Within HSE06-D3(BJ)//r²SCAN+rVV10, bis(cyclopentadienyl)dihydridomolybdenum adsorbed on a full inhibitor layer of acetic acid (bound by AcOH + OH* → C2H3O2* + H2O; 3.4 per nm²) on amorphous SiO$_{2}$ surface bearing 4.1 OH groups per nm² (lateral cell area: 1.45 nm²) (remark: not checked against measurements; one patch of a glass that a learned potential made; the slab has a lower form) is found to have an adsorption energy for molecular (undissociated) adsorption, negative if favorable of -0.79 eV.
Within r²SCAN+rVV10, (cyclopentadienyl)tris(dimethylamido)hafnium adsorbed on a full inhibitor layer of butanethiol (bound by BuSH → C4H9S* + ½ H2; 6.1 per nm²) on bare W(110) slab (lateral cell area: 1.48 nm²) (remark: not checked against measurements) is found to have an adsorption energy for molecular (undissociated) adsorption, negative if favorable of -0.54 eV.
Within optB88-vdW//r²SCAN+rVV10, HfCl4 adsorbed on a full inhibitor layer of isopropanol (bound by iPrOH → C3H7O* + ½ H2; 3.4 per nm²), less one molecule per cell, on bare Cu(111) slab (lateral cell area: 1.48 nm²) (remark: not checked against measurements) is found to have an adsorption energy for molecular (undissociated) adsorption, negative if favorable of -0.80 eV.
Within rev-vdW-DF2//r²SCAN+rVV10, MoO2Cl2 adsorbed on a full inhibitor layer of aniline (bound by aniline → C6H6N* + ½ H2; 3.3 per nm²) on bare Ru(10-10) slab (lateral cell area: 0.92 nm²) (remark: not checked against measurements; its electronic state is in doubt; r2SCAN+rVV10's magnetism here may be an artefact; the inhibitors move aside, over an unknown barrier) is found to have an adsorption energy for molecular (undissociated) adsorption, negative if favorable of -1.00 eV.
Within r²SCAN+rVV10, (cyclopentadienyl)tris(dimethylamido)hafnium adsorbed on a full inhibitor layer of trimethoxy(phenyl)silane (bound by SiPh(OMe)3 + H* → SiC8H11O2* + CH4O; 2.5 per nm²), less one molecule per cell, on amorphous HfO$_{2}$ surface bearing 6.7 OH groups per nm² (lateral cell area: 1.19 nm²) (remark: not checked against measurements; one patch of a glass that a learned potential made; the reference layer relaxed to a lower form) is found to have an adsorption energy for molecular (undissociated) adsorption, negative if favorable of -1.10 eV.
MoCl5 adsorbed on a full inhibitor layer of CF3C2H4SH (bound by CF3C2H4SH → C3H4SF3* + ½ H2; 5.6 per nm²), less one molecule per cell, on bare TiN(100) (1.78 nm² cell) was studied in optB88-vdW//r²SCAN+rVV10 (remark: not checked against measurements; its electronic state is in doubt), where its adsorption energy for molecular (undissociated) adsorption, negative if favorable equals -0.63 eV.
Within ωB97M-V//r²SCAN+rVV10, H2 adsorbed on a-Ta$_{2}$O$_{5}$ (4.7 OH/nm²) bearing O-MoOF$_{3}$* from O-H* + MoOF$_{4}$ → O-MoOF$_{3}$* + HF (lateral cell area: 1.27 nm²) (remark: not checked against measurements; one patch of a glass that a learned potential made; the precursor's own reaction is doubtful; the slab has a lower form) is found to have an adsorption energy for molecular (undissociated) adsorption, negative if favorable of -0.08 eV.
Tetrakis(dimethylamido)hafnium adsorbed on a full inhibitor layer of butylphosphonic acid (bound by BuPO3H2 + OH* → PC4H10O3* + H2O; 1.4 per nm²), less one molecule per cell, on amorphous WO3 with 4.1 OH per nm² (a model of tungsten's native oxide) (1.46 nm² cell) was studied in r²SCAN+rVV10 (remark: not checked against measurements; one patch of a glass that a learned potential made), where its adsorption energy for molecular (undissociated) adsorption, negative if favorable equals -1.66 eV.
Bis(ethylcyclopentadienyl)ruthenium adsorbed on a full inhibitor layer of butanethiol (bound by BuSH + OH* → C4H9S* + H2O; 3.8 per nm²), less one molecule per cell, on amorphous-like RuO$_{2}$ layer on Ru(0001) with 3.8 surface OH per nm² (modelling Ru's native oxide) (lateral cell area: 1.57 nm²) was studied in optB88-vdW//r²SCAN+rVV10 (remark: not checked against measurements; its electronic state is in doubt; one patch of a glass that a learned potential made; the reference layer relaxed to a lower form), where its adsorption energy for molecular (undissociated) adsorption, negative if favorable equals -1.15 eV.
H2O adsorbed on a full inhibitor layer of butanal (bound by butanal → C4H7O* + H*; 3.8 per nm²) on bare (001) face of TiSi$_{2}$ in the C54 structure (Strukturbericht notation) (lateral cell area: 1.57 nm²) was studied in rev-vdW-DF2//r²SCAN+rVV10 (remark: r2SCAN+rVV10 missed its lab check on layers' densities and losses; the slab has a lower form), where its adsorption energy for molecular (undissociated) adsorption, negative if favorable equals -0.47 eV.
H2 adsorbed on Si(100)-(2×1), with one H on each dimer atom, carrying the product of RuO4 → RuO3* + O* (with further changes of bonds, opening one of the surface's Si-Si bonds, with one of its O inserted into a bond of the surface) (1.18 nm² cell) was studied in HSE06-D3(BJ)//r²SCAN+rVV10 (remark: not checked against measurements; the precursor's own reaction is doubtful; the reference surface relaxed to a lower form), where its adsorption energy for molecular (undissociated) adsorption, negative if favorable equals -0.09 eV.
(tert-butylimido)tris(dimethylamido)tantalum adsorbed on a full inhibitor layer of butanethiol (bound by BuSH → C4H9S* + ½ H2; 5.9 per nm²), less one molecule per cell, on bare Mo(110) slab (lateral cell area: 1.54 nm²) was studied in r²SCAN+rVV10 (remark: not checked against measurements; its electronic state is in doubt), where its adsorption energy for molecular (undissociated) adsorption, negative if favorable equals -0.67 eV.
MoCl5 adsorbed on a full inhibitor layer of butylphosphonic acid (bound by BuPO3H2 → PC4H10O3* + ½ H2; 4.8 per nm²) on bare Pt(111) slab (lateral cell area: 1.67 nm²) was studied in rev-vdW-DF2//r²SCAN+rVV10 (remark: not checked against measurements), where its adsorption energy for molecular (undissociated) adsorption, negative if favorable equals -0.80 eV.
Within rev-vdW-DF2//r²SCAN+rVV10, MoO2Cl2 adsorbed on a full inhibitor layer of butylphosphonic acid (bound by BuPO3H2 → PC4H10O3* + H*; 2.8 per nm²), less one molecule per cell, on native cobalt oxide, modelled as wurtzite CoO(0001) with 5.7 bridging OH/nm² (lateral cell area: 1.40 nm²) (remark: not checked against measurements; includes a rearrangement of the surface; this method nearly closes the oxide's gap) is found to have an adsorption energy for molecular (undissociated) adsorption, negative if favorable of -1.83 eV.
(cyclopentadienyl)tris(dimethylamido)hafnium adsorbed on a full inhibitor layer of butanoic acid (bound by nPrCOOH + NH2* → C4H7O2* + NH3; 4.3 per nm²), less one molecule per cell, on a-Si$_{3}$N$_{4}$ with 4.3 NH$_{2}$/nm² and 4.3 NH/nm² (lateral cell area: 1.16 nm²) was studied in rev-vdW-DF2//r²SCAN+rVV10 (remark: not checked against measurements; one patch of a glass that a learned potential made; the slab has a lower form), where its adsorption energy for molecular (undissociated) adsorption, negative if favorable equals -0.74 eV.